First-principles data

Task: estimate the scalar-relativistic r2SCAN result for a single gas-phase pair of neutral Se and Cd atoms (lowest electronic state found).
Answer: energy separation of the two lowest-lying electronic configurations found at an internuclear distance of 0.4 Å 0.82 eV, energy separation of the two lowest-lying electronic configurations found at an internuclear distance of 0.45 Å 0.36 eV, energy separation of the two lowest-lying electronic configurations found at an internuclear distance of 0.5 Å 0.13 eV, energy separation of the two lowest-lying electronic configurations found at an internuclear distance of 0.7 Å 0.30 eV, energy separation of the two lowest-lying electronic configurations found at an internuclear distance of 2.2 Å 0.55 eV and energy separation of the two lowest-lying electronic configurations found at an internuclear distance of 2.4 Å 0.10 eV

Task: estimate the HSE06 on r2SCAN geometries result for an In atom (with a share of the trapped electrons; neighbours O at 2.11, 2.23, 2.27 and 2.43 Å; nearest metal In at 2.82 Å; 4.17 Å from the defect) at interstitial H (charge -1; as a hydroxyl; nearest metals In at 2.4 Å, In at 2.6 Å, In at 2.6 Å, Ga at 2.7 Å and In at 3.0 Å) in amorphous phase of In-Ga-Zn-O with 5:1:3 cation stoichiometry (remark: such values missed their lab check, which had only other elements; a learned potential made the glass; the structure isn't a minimum in HSE06; it may ionize in a larger cell; metals trap two of the electrons, and in HSE06 such forms are almost never as stable as charge +1).
Answer: ¹¹⁵In NQCC (C_Q) -320 MHz and asymmetry parameter η of the electric field gradient tensor 0.18

Task: estimate the optB88-vdW//rev-vdW-DF2 result for the reaction Ir(CH2CHCH2)(CO)2* → Ir(CO)2* + CH2CHCH2* on Ir(111) (remark: this method puts whole depositions too far uphill).
Answer: reaction energy E_rxn, non-interacting separate adsorbates 0.00 eV

Task: estimate the r²SCAN result for a free-standing (010) slab, 1.84 nm thick, of NiSi (space group #62) (11 atomic layers, with 3.5 H atoms/nm² adsorbed in an ordered layer on the top face, 300 K, current along [100], by projection on atomic spheres).
Answer: relative contribution of adsorbed hydrogen to the ballistic conductance 0.1 %, ballistic conductance projected onto layer 1 from the top (Ni + Si), normalized to the total 10.0 %, ballistic conductance projected onto layer 2 from the top (Ni + Si), normalized to the total 8.1 %, ballistic conductance projected onto layer 3 from the top (Ni + Si), normalized to the total 8.0 %, ballistic conductance projected onto layer 4 from the top (Ni + Si), normalized to the total 8.3 % and ballistic conductance projected onto layer 5 from the top (Ni + Si), normalized to the total 8.7 %